DFT results

Within DFT (r2SCAN), potassium manganese chromium oxide (K3MnCrO8) (R3m) is found to have an ordinary index of refraction no (E ⊥ c) of 1.698 and a refractive index nc (E ∥ c) of 1.841.